Computed values

According to PBE0, chalcopyrite lithium gallium telluride (space group I-42d, no. 122) has a net magnetization of 0.00 Bohr magnetons per atom.
According to r²SCAN, Pt3Al5Si (space group P4/nmm) has a net magnetization of 0.00 Bohr magnetons per atom.
At the r²SCAN level, K5Na5Ga2O8 (space group Cm) shows a net magnetization of 0.00 Bohr magnetons per atom.
At the r²SCAN level, zinc selenite (space group P21/c, no. 14) shows a net magnetization of 0.00 Bohr magnetons per atom.
According to PBEsol, NNaSr2 (space group P-3m1, no. 164) has a net magnetization of 0.00 Bohr magnetons per atom.
At the r²SCAN level, AgF5Mg (space group C2/c, no. 15) shows a net magnetization of 0.00 Bohr magnetons per atom.
According to PBEsol, Ni3InC (space group Pm-3m) has a net magnetization of 0.00 Bohr magnetons per atom.
At the r²SCAN level, Sc2In6SnC (space group R-3m) shows a net magnetization of 0.00 Bohr magnetons per atom.
At the rev-vdW-DF2 level, AuCl2Se6 (space group P-1, no. 2) shows a net magnetization of 0.00 Bohr magnetons per atom.
According to r²SCAN, Os6RhIr (space group P-6m2) has a net magnetization of 0.00 Bohr magnetons per atom.
At the r²SCAN level, CaMg2Pd2 (space group I4/mmm, no. 139) shows a net magnetization of 0.00 Bohr magnetons per atom.
According to HSE06, BaCuS3Sm (space group Cmcm, no. 63) (remark: 4f moments left out) has a net magnetization of 0.00 Bohr magnetons per atom.
At the r2SCAN+D4 level, Ga4HP3S (space group Pmn21, no. 31) shows a net magnetization of 0.00 Bohr magnetons per atom.
According to r2SCAN+rVV10, thallium triiodide (space group C2/m, no. 12) has a net magnetization of 0.00 Bohr magnetons per atom.
According to PBE, GaIrSc (space group Pnma, no. 62) has a net magnetization of 0.00 Bohr magnetons per atom.
At the r²SCAN level, Ac3Ir2RuSn3 (space group P-62m, no. 189) shows a net magnetization of 0.00 Bohr magnetons per atom.